We ran the study of a defect in DD-RSH-CAM (with r2SCAN's lattice and size correction) on the O self-interstitial in Ba6 O8 Zr1 in No. 225 and found that its defect's acceptor level by DD-RSH-CAM, above the valence-band top is 3.39 eV and its defect's deepest level by DD-RSH-CAM, from the nearer band edge is 1.91 eV.
We ran the study of a defect in DD-RSH-CAM (with r2SCAN+rVV10's lattice and size correction) on P on the Se site in beta-GaSe in No. 194 and found that its defect's acceptor level by DD-RSH-CAM, above the valence-band top is 0.52 eV and its defect's deepest level by DD-RSH-CAM, from the nearer band edge is 0.52 eV.
When a vacant Se site in wurtzite MgSe in No. 186 is calculated with the study of a defect in DD-RSH-CAM (with r2SCAN+rVV10's lattice and size correction), the defect's acceptor level by DD-RSH-CAM, above the valence-band top is 4.52 eV, the defect's deepest level by DD-RSH-CAM, from the nearer band edge is 1.85 eV and the anion vacancy's donor level below the conduction-band bottom, by DD-RSH-CAM is 1.85 eV.
When Sn vacancy in CaSn2O3 in Pnma is calculated with the study of a defect in DD-RSH-CAM (with r2SCAN+rVV10's lattice and size correction), the defect's acceptor level by DD-RSH-CAM, above the valence-band top is 0.70 eV and the defect's deepest level by DD-RSH-CAM, from the nearer band edge is 1.06 eV.
We ran the study of a defect in DD-RSH-CAM (with r2SCAN+rVV10's lattice and size correction) on a H interstitial defect in β-white P and found that its defect's acceptor level by DD-RSH-CAM, above the valence-band top is 2.95 eV, its defect's deepest level by DD-RSH-CAM, from the nearer band edge is 1.81 eV, its interstitial hydrogen's donor level below the conduction-band bottom, by DD-RSH-CAM is 2.72 eV and its formation energy of interstitial H⁺ at the valence-band top, from H2 gas, by DD-RSH-CAM is -0.10 eV.